First-principles data

Crystal & Space group & Case & Functional & Remark & Result \\
\hline
Sr2AgSbO6 & P21/c & electrons & r2SCAN+SOC & The undoped crystal's own electrons and holes change the coefficient by 10 μV/K or more up to 10¹⁸ per cm³ at 900 K, and the second set's often at heavier doping and lower temperature too. Those values hang on the gap, and on giving electrons and holes the same relaxation time. r2SCAN usually makes a gap too narrow. HSE06 gives these bands a gap of 2.50 eV & absolute Seebeck coefficient S(T = 600 K) at doping level N = 1e+18 cm⁻³ -800 μV/K; absolute Seebeck coefficient S(T = 600 K) at doping level N = 1e+19 cm⁻³ -602 μV/K; absolute Seebeck coefficient S(T = 600 K) at doping level N = 1e+20 cm⁻³ -403 μV/K; absolute Seebeck coefficient S(T = 600 K) at doping level N = 1e+21 cm⁻³ -204 μV/K \\
rhombohedral LaMoN₃ & R3c & electrons in the conduction band & r2SCAN+SOC & The undoped crystal's own electrons and holes change the coefficient by 10 μV/K or more up to 10¹⁸ per cm³ at 900 K, and the second set's often at heavier doping and lower temperature too. Those values hang on the gap, and on giving electrons and holes the same relaxation time. r2SCAN usually makes a gap too narrow. HSE06 gives these bands a gap of 1.91 eV & absolute Seebeck coefficient S(T = 600 K) at doping level N = 1e+18 cm⁻³ -735 μV/K; absolute Seebeck coefficient S(T = 600 K) at doping level N = 1e+19 cm⁻³ -537 μV/K; absolute Seebeck coefficient S(T = 600 K) at doping level N = 1e+20 cm⁻³ -340 μV/K; absolute Seebeck coefficient S(T = 600 K) at doping level N = 1e+21 cm⁻³ -162 μV/K \\
monoclinic YCrO₄F & C2/m & positive charge carriers (holes) & r2SCAN+SOC & The holes are so heavy that they may hop rather than move in bands, which the calculation assumes & absolute Seebeck coefficient S(T = 600 K) at doping level N = 1e+18 cm⁻³ 808 μV/K; absolute Seebeck coefficient S(T = 600 K) at doping level N = 1e+19 cm⁻³ 610 μV/K; absolute Seebeck coefficient S(T = 600 K) at doping level N = 1e+20 cm⁻³ 411 μV/K; absolute Seebeck coefficient S(T = 600 K) at doping level N = 1e+21 cm⁻³ 208 μV/K \\
AgCuIn2Te4 & I-42m & electrons & r2SCAN+SOC & The undoped crystal's own electrons and holes change the coefficient by 10 μV/K or more up to 10¹⁹ per cm³ at 600 K and up to 10¹⁹ at 900 K, and the second set's often at heavier doping and lower temperature too. Those values hang on the gap, and on giving electrons and holes the same relaxation time. r2SCAN usually makes a gap too narrow. HSE06 gives these bands a gap of 0.52 eV & absolute Seebeck coefficient S(T = 600 K) at doping level N = 1e+18 cm⁻³ -155 μV/K; absolute Seebeck coefficient S(T = 600 K) at doping level N = 1e+19 cm⁻³ -187 μV/K; absolute Seebeck coefficient S(T = 600 K) at doping level N = 1e+20 cm⁻³ -97 μV/K \\
Zn(HSeO3)2·2H2O & P21/c & electrons & HSE06+SOC & - & absolute Seebeck coefficient S(T = 600 K) at doping level N = 1e+18 cm⁻³ -708 μV/K; absolute Seebeck coefficient S(T = 600 K) at doping level N = 1e+19 cm⁻³ -510 μV/K; absolute Seebeck coefficient S(T = 600 K) at doping level N = 1e+20 cm⁻³ -314 μV/K; absolute Seebeck coefficient S(T = 600 K) at doping level N = 1e+21 cm⁻³ -132 μV/K \\
Bi2MgSnO6 & R3 & electrons & r2SCAN+SOC & - & absolute Seebeck coefficient S(T = 600 K) at doping level N = 1e+18 cm⁻³ -669 μV/K; absolute Seebeck coefficient S(T = 600 K) at doping level N = 1e+19 cm⁻³ -471 μV/K; absolute Seebeck coefficient S(T = 600 K) at doping level N = 1e+20 cm⁻³ -276 μV/K; absolute Seebeck coefficient S(T = 600 K) at doping level N = 1e+21 cm⁻³ -103 μV/K \\
cubic ZrV₂O₇ & Pa-3 & positive charge carriers (holes) & HSE06+SOC & The holes are so heavy that they may hop rather than move in bands, which the calculation assumes & absolute Seebeck coefficient S(T = 600 K) at doping level N = 1e+18 cm⁻³ 806 μV/K; absolute Seebeck coefficient S(T = 600 K) at doping level N = 1e+19 cm⁻³ 607 μV/K; absolute Seebeck coefficient S(T = 600 K) at doping level N = 1e+20 cm⁻³ 409 μV/K; absolute Seebeck coefficient S(T = 600 K) at doping level N = 1e+21 cm⁻³ 206 μV/K \\
tetragonal Ag₆SiO₄(SeO₄) & I4₁/amd & positive charge carriers (holes) & r2SCAN+SOC & The undoped crystal's own electrons and holes change the coefficient by 10 μV/K or more up to 10²⁰ per cm³ at 300 K, up to 10²⁰ at 600 K and up to 10²¹ at 900 K, and the second set's often at heavier doping and lower temperature too. Those values, of which some even have their sign reversed, hang on the gap, and on giving electrons and holes the same relaxation time. r2SCAN can close a real gap. HSE06 gives these bands a gap of 0.81 eV & absolute Seebeck coefficient S(T = 600 K) at doping level N = 1e+18 cm⁻³ -57 μV/K; absolute Seebeck coefficient S(T = 600 K) at doping level N = 1e+19 cm⁻³ -45 μV/K; absolute Seebeck coefficient S(T = 600 K) at doping level N = 1e+20 cm⁻³ 63 μV/K; absolute Seebeck coefficient S(T = 600 K) at doping level N = 1e+21 cm⁻³ 54 μV/K \\